Cl4I2K2Te (space group I4/mmm, No. 139) / r2SCAN / cell parameter a: 7.469 Å / c lattice constant: 11.12 Å / theoretical density: 3.220 g cm⁻³ / average nearest-neighbor distance: 2.897 Å